DFT results

Compound & Symmetry & Functional & Result \\
\hline
Li$_{5}$AuO$_{4}$ & C2/m, #12 & DD-r²SCANH with spin-orbit coupling & DD-r²SCANH direct–fundamental gap difference E$_{g}$,dir − E$_{g}$ 0.00 eV \\
TlNb$_{13}$O$_{33}$ & Pmmm, #47 & r2SCAN & formation energy per atom -2.81 eV/atom \\
Ag$_{2}$HfTeO$_{6}$ (0001) surface & P-31c, #163 & the study of adsorption in HSE06 (starting from r²SCAN's structures) & energy of adsorption of H$_{2}$O from the Heyd–Scuseria–Ernzerhof (HSE06) functional -0.46 eV; energy of adsorption of NH$_{3}$ from the Heyd–Scuseria–Ernzerhof (HSE06) functional -0.62 eV; ΔE$_{ad}$(H$_{2}$O) − ΔE$_{ad}$(NH$_{3}$) from hybrid DFT (HSE06) 0.16 eV \\
Tb2Br3 & C2/m & r²SCAN+rVV10 & bulk elastic modulus 30 GPa \\
Mn$_{2}$CoNi & Fm-3m, #225 & r2SCAN & D$_{calc}$ 7.89 g/cm³; E$_{compound}$ − E$_{competing}$ phases 10 meV per atom; atomisation energy per atom 4.21 eV/atom; N(E$_{F}$) 0.42 per eV per atom \\
MgCo3Al8O16 & P-4m2 & r²SCAN+U & D$_{calc}$ 4.20 g/cm³; E$_{compound}$ − E$_{competing}$ phases 0 meV per atom \\
Ca$_{2}$NiIrO$_{6}$ & P2$_{1}$/c, #14 & r²SCAN+U & formation energy per atom -2.03 eV/atom \\
MgGaI$_{3}$ & Pnma, #62 & r2SCAN & formation energy per atom -0.84 eV/atom \\
zinc selenate (ZnSeO$_{4}$) & I-4, #82 & HSE06 & calculated band gap 5.40 eV \\
Cs$_{3}$K(TeO$_{3}$)$_{2}$ & P321, #150 & r²SCANh & net spin moment 0.00 μB per atom \\
La$_{2}$AlMoO$_{6}$ & P2$_{1}$/c, #14 & r²SCAN+U & D$_{calc}$ 6.75 g/cm³; E$_{compound}$ − E$_{competing}$ phases 28 meV per atom \\
ZnAlVO$_{5}$ & Pnnm, #58 & HSE06 & calculated minimum vertical gap between the valence and conduction bands 3.68 eV \\